DFT results

* SiH3I(ads) → SiH3(ads) + I(ads) on CoSi2(110) with mixed Co/Si termination: rev-vdW-DF2 (remark: this method missed its lab check; it probably has a faster way to split) activation barrier from the adsorbed reactant 0.08 eV, energy of the transition state relative to the gas-phase reactant -1.36 eV
* the reaction Co(CO)2(NO)* → Co(CO)(NO)* + CO* on Co(0001): rev-vdW-DF2 (remark: this method missed its lab check; a ligand is bound by another atom than usual) activation barrier from the adsorbed reactant 0.36 eV
* decomposition of surface-bound CCHCH2CHCCH2CH2CO to surface-bound CCHCH2CHCCHCH2CO and hydrogen adatom on Pt(111): RPBE//rev-vdW-DF2 activation barrier from the adsorbed reactant 1.14 eV
* Ir(CH2CHCH2)* → Ir(CH2CCH2)* + H* on Ir(111) precovered with 5.8 N/nm², 1.03 nm² of surface per periodic cell: r2SCAN+rVV10//rev-vdW-DF2 (remark: the same calculation in rev-vdW-DF2 missed its lab check on clean surfaces' barriers; the barrier may be too low, as DFT didn't follow the whole path; DFT didn't follow the whole path) activation barrier from the adsorbed reactant 1.69 eV, reverse activation barrier from the separately adsorbed products 0.51 eV
* the reaction SiHOCH3* → CH3O* + SiH* on Si-terminated ZrSi2(021) (axes c < a < b): optB88-vdW//rev-vdW-DF2 (remark: the same calculation in rev-vdW-DF2 missed its lab check) activation barrier from the adsorbed reactant 0.51 eV
* the reaction CH3CH2OH* → CH3CHOH* + H* on Rh(111) precovered with 1.9 (EtCp) per nm², 1.57 nm² cell: rev-vdW-DF2 (remark: this method missed its lab check on clean surfaces' barriers) activation barrier from the adsorbed reactant 0.66 eV, reverse activation barrier from the separately adsorbed products 0.74 eV
* scission of CH2OH* into CH2* and OH* on Al-terminated ZrAl3 (110) in the D0₂₃ (ZrAl3-type) structure: optB88-vdW//rev-vdW-DF2 (remark: the same calculation in rev-vdW-DF2 missed its lab check) activation barrier from the adsorbed reactant 0.68 eV
* the reaction CoCl2* → CoCl* + Cl* on Co/Si-terminated CoSi(100) precovered with 15.4 H per nm², 1.17 nm² cell: rev-vdW-DF2 (remark: this method missed its lab check on clean surfaces' barriers; the barrier may be too high, as the path starts above the reactants' lowest state) activation barrier from the adsorbed reactant 0.95 eV, energy of the transition state relative to the gas-phase reactant -1.96 eV, energy of the transition state less that on the clean surface, both relative to the gas 1.37 eV
* reaction Al(CH3)(Cp)* → Al(Cp)* + CH3* on Al/Cu-terminated η2-CuAl(001) (axes b < c < a): RPBE//rev-vdW-DF2 activation barrier from the adsorbed reactant 0.10 eV
* step HCOOH* → CHOH* + O* on TMM-precovered Ru(0001) (2.9 TMM/nm²), 1.02 nm² cell, tmm: trimethylenemethane: r2SCAN+rVV10//rev-vdW-DF2 (remark: the same calculation in rev-vdW-DF2 missed its lab check on clean surfaces' barriers; the barrier may be too high, as the path starts above the reactants' lowest state) activation barrier from the adsorbed reactant 1.28 eV, energy of the transition state relative to the gas-phase reactant 0.42 eV, energy of the transition state less that on the clean surface, both relative to the gas 0.88 eV
* reaction Ni(tmeda)Cl2* → NiCl2* + tmeda* on Al-terminated NiAl(100), tmeda: tetramethylethylenediamine: r2SCAN+rVV10//rev-vdW-DF2 (remark: the same calculation in rev-vdW-DF2 missed its lab check; may be bound too weakly, as this method favours another spin; the barrier may be far too high, as the path may not begin at the reactant's lowest pose; it probably has a faster way to split; only an estimate, as no saddle converged) activation barrier from the adsorbed reactant 1.28 eV, energy of the transition state relative to the gas-phase reactant -3.57 eV
* the reaction Al(CH3CH(CH2)CH3)3* → Al(CH3CH(CH2)CH3)2* + CH3CH(CH2)CH3* on Al/Sc-terminated Al3Sc(111) precovered with 2.5 (Cp) per nm², 2.03 nm² cell: rev-vdW-DF2 (remark: this method missed its lab check on clean surfaces' barriers; the surface itself rearranges) activation barrier from the adsorbed reactant 0.92 eV
* SiHCl3* → SiHCl2* + Cl* on CsCl-type RuSi(110), Ru/Si termination, 3.1 PF3 per nm² precoverage, 0.97 nm² of surface per periodic cell: rev-vdW-DF2 (remark: this method missed its lab check on clean surfaces' barriers; the path may rise further; only an estimate, as no saddle converged) activation barrier from the adsorbed reactant 0.46 eV, reverse activation barrier from the separately adsorbed products 1.14 eV, energy of the transition state relative to the gas-phase reactant 0.02 eV
* CHOH* dissociation to CH* + OH* on Ni2Al3(10-11)-Al: r2SCAN+rVV10//rev-vdW-DF2 (remark: the same calculation in rev-vdW-DF2 missed its lab check) activation barrier from the adsorbed reactant 0.20 eV
* Ni(PF3)2* → Ni(PF3)* + PF3* step on the Ni/Si-terminated NiSi(010) slab (bulk axes ordered b < a < c): r2SCAN+rVV10//rev-vdW-DF2 (remark: the same calculation in rev-vdW-DF2 missed its lab check) activation barrier from the adsorbed reactant 0.73 eV
* decomposition of SiH2Cl2* to SiH2Cl* + Cl* over silicon-terminated tetragonal WSi2(112) with preadsorbed tungsten (18.5 atoms/nm²), 1.24 nm² of surface per periodic cell: optB88-vdW//rev-vdW-DF2 (remark: the same calculation in rev-vdW-DF2 missed its lab check on clean surfaces' barriers; the surface itself rearranges; an adsorbed state may be short-lived; it may split as it lands; the layer is metastable; only an estimate, as no saddle converged; further bonds break past the saddle) activation barrier from the adsorbed reactant 0.09 eV
* Hf(NH3)F* dissociation into HfF* and NH3* on the Hf/N-terminated HfN(100) surface: RPBE//rev-vdW-DF2 activation barrier from the adsorbed reactant 0.94 eV
* reaction NiH(tmeda)Cl* → Ni(tmeda)Cl* + H* on Ni(111), tmeda: tetramethylethylenediamine: rev-vdW-DF2 (remark: this method missed its lab check) activation barrier from the adsorbed reactant 0.29 eV
* the reaction SiH3Cl* → SiH3* + Cl* on Si-terminated TaSi2(10-12) precovered with 7.9 Br per nm², 1.53 nm² cell: RPBE//rev-vdW-DF2 (remark: the surface itself rearranges; an adsorbed state may be short-lived; the layer has a lower arrangement that the search missed; the layer rearranges into a higher form than its reference, and a lower one may exist; may include a further rebuilding of the surface; the reactant is unbound in this method, so this means little) activation barrier from the adsorbed reactant 2.81 eV
* the reaction Nb(CH3)3Cl2* → Nb(CH3)2Cl2* + CH3* on Si-terminated NbSi2(10-12) precovered with 6.5 CH3 per nm², 1.53 nm² cell: optB88-vdW//rev-vdW-DF2 (remark: the same calculation in rev-vdW-DF2 missed its lab check on clean surfaces' barriers; the surface itself rearranges; the barrier may be far too high, as the path may not begin at the reactant's lowest pose; the saddle has no imaginary mode on a rigid slab; the layer rearranges into a higher form than its reference, and a lower one may exist; may include a further rebuilding of the surface) activation barrier from the adsorbed reactant 1.76 eV
* the reaction Al(C2H5)F2* → Al(C2H5)F* + F* on Al/Ru-terminated RuAl(110): RPBE//rev-vdW-DF2 activation barrier from the adsorbed reactant 0.52 eV, energy of the transition state relative to the gas-phase reactant -0.17 eV
* HCN* → CN* + H* on Si-terminated HfSi(210) (b < c < a): optB88-vdW//rev-vdW-DF2 (remark: the same calculation in rev-vdW-DF2 missed its lab check) activation barrier from the adsorbed reactant 0.81 eV, energy of the transition state relative to the gas-phase reactant -0.88 eV
* Ti(C6H6)2* → Ti(C6H6)* + C6H6* on C54-TiSi2(111) (Si-terminated) with 13.2 H/nm² preadsorbed, 1.82 nm² of surface per periodic cell: r2SCAN+rVV10//rev-vdW-DF2 (remark: the same calculation in rev-vdW-DF2 missed its lab check on clean surfaces' barriers; the surface itself rearranges; the layer rearranges into a lower form than its reference; the layer has a lower arrangement that the search missed; counts from the reactant's rearranged layer; the search may have missed a lower arrangement of the layer; may include a further rebuilding of the surface; DFT didn't follow the whole path; the saddle is mainly another motion than the bond's breaking) activation barrier from the adsorbed reactant 0.67 eV
* fragmentation of surface-bound SiH3CH3 into CH3 and SiH3 adsorbates on Si-terminated Mo3Si(110) after preadsorption of 8.9 × 10¹⁴ Cl atoms/cm², 1.35 nm² of surface per periodic cell: optB88-vdW//rev-vdW-DF2 (remark: the same calculation in rev-vdW-DF2 missed its lab check on clean surfaces' barriers; the layer rearranges into a higher form than its reference, and a lower one may exist) activation barrier from the adsorbed reactant 3.03 eV, reverse activation barrier from the separately adsorbed products 1.23 eV, energy of the transition state relative to the gas-phase reactant 2.78 eV
* *Si(CH3)3(OC(CH3)(CHC(CH3)(O))) → *acac + *Si(CH3)3 step on copper (111), acac: acetylacetonate: r2SCAN+rVV10//rev-vdW-DF2 (remark: the same calculation in rev-vdW-DF2 missed its lab check) activation barrier from the adsorbed reactant 1.47 eV, energy of the transition state relative to the gas-phase reactant 0.10 eV
* the reaction AlH(Me-amd)* → AlH* + Me-amd* on Al/Cu-terminated θ-CuAl2(101), Me-amd: N,N'-dimethylacetamidinate: rev-vdW-DF2 (remark: this method missed its lab check) activation barrier from the adsorbed reactant 0.78 eV
* the reaction MoO2I2* → MoOI2* + O* on Mo(321) precovered with 10.8 O per nm², 1.11 nm² cell: rev-vdW-DF2 (remark: this method missed its lab check on clean surfaces' barriers; the layer rearranges into a higher form than its reference, and a lower one may exist; it may split as it lands; the barrier may be far too high, as the path may not begin at the reactant's lowest pose; the saddle has no imaginary mode on a rigid slab) activation barrier from the adsorbed reactant 1.11 eV
* reaction Ta((CH3)3CN)(N(CH3)2)2(NH2)* → Ta((CH3)3CN)(N(CH3)2)(NH2)* + N(CH3)2* on N-terminated ε-TaN(10-11): optB88-vdW//rev-vdW-DF2 (remark: the same calculation in rev-vdW-DF2 missed its lab check) activation barrier from the adsorbed reactant 0.42 eV
* reaction Ti(N(CH3)2)Cl2* → Ti(N(CH3)2)Cl* + Cl* on Si/Ti-terminated Ti5Si3(0001): optB88-vdW//rev-vdW-DF2 (remark: the same calculation in rev-vdW-DF2 missed its lab check; the program warned about an electronic state) activation barrier from the adsorbed reactant 0.44 eV
* reaction N2* → 2 N* on Mo/Si-terminated tetragonal MoSi2(110): RPBE//rev-vdW-DF2 activation barrier from the adsorbed reactant 1.54 eV, energy of the transition state relative to the gas-phase reactant 0.98 eV
* reaction Ni(CH2CHCH2)2* → Ni(CH2CHCH2)(CH2CCH2)* + H* on Ni-terminated δ-Ni2Si(100) (axes b < a < c) precovered with 2.9 N(CH3)2 per nm², 1.05 nm² of surface per periodic cell: RPBE//rev-vdW-DF2 (remark: the layer rearranges into a higher form than its reference, and a lower one may exist; an adsorbed state may be short-lived; the reactant is unbound in this method, so this means little) activation barrier from the adsorbed reactant 0.95 eV
* the reaction SiH2I2* → SiHI2* + H* on Si-terminated NiSi2(111) precovered with 15.6 Si per nm², 1.15 nm² cell: rev-vdW-DF2 (remark: this method missed its lab check on clean surfaces' barriers; a lower path, on which other bonds change too, may exist; only an estimate, as no saddle converged) activation barrier from the adsorbed reactant 0.53 eV, energy of the transition state relative to the gas-phase reactant 0.04 eV